DFT results

| compound | symmetry | method | result |
|---|---|---|---|
| Rb$_2$PbI$_2$F$_2$ | I4/mmm, no. 139 | HSE06 | calculated smallest direct gap 3.88 eV; calculated energy gap including spin-orbit interaction 2.97 eV; calculated minimum direct band gap with spin-orbit coupling 2.97 eV |
| VAsO$_4$ | P2$_1$/c, no. 14 | r2SCAN | magnitude of e²qQ/h at the As site 64.7 MHz; maximum arsenic nuclear quadrupole resonance (NQR) frequency 35.7 MHz |